compound & symmetry & system & theory & result \\
\hline
calcium gallium tin nitride (Ca₂GaSnN₃) & No. 62 & - & HSE06 hybrid DFT & volume 14.8 Å³/atom \\
V₄Nb₄Sr₅K₃O₂₄ & No. 5 & - & r2SCAN meta-GGA & computed band gap 0.35 eV \\
MnO & I-4m2 & - & r2SCAN+U & computed least direct gap 1.07 eV \\
Zr3NbFe8 & P-4m2 & - & r2SCAN+rVV10 & formation energy -0.15 eV/atom \\
aluminum titanium molybdenum nitride (AlTiMo₃N₆) & No. 182 & (101̄2) surface plane & DFT (PBEsol) & surface energy 2.04 J/m2 \\
SnGeC & No. 164 & - & r2SCAN meta-GGA & formation energy 0.18 eV/atom \\
zirconium titanium beryllium silicide (Zr₂TiBe₃Si₃) & No. 193 & - & r2SCAN meta-GGA & density 4.51 g/cm³; cohesive energy 5.29 eV/atom; states at Fermi level 0.168 per eV per atom \\
Ti₃AlYCa₃O₁₂ & No. 7 & - & B3LYP & net magnetic moment 0.00 μB/atom \\